Calculated properties

We ran HSE06 on r2SCAN geometries on a Zn atom (bonded to 4 O; to 5 O without the defect; 2.18 Å from the defect) at an O vacancy (charge 0; the missing O was bonded to 1 In, 1 Ga and 2 Zn; nearest metals In at 1.9 Å, Zn at 2.0 Å, Zn at 2.2 Å, Ga at 2.3 Å and Zn at 3.6 Å) in amorphous InGaZnO4 of low density (5.53 g/cm³) (remark: such values missed their lab check; a learned potential made the glass; the sign means little, as η is near 1) and found that its ⁶⁷Zn quadrupolar coupling constant C_Q is -15.0 MHz.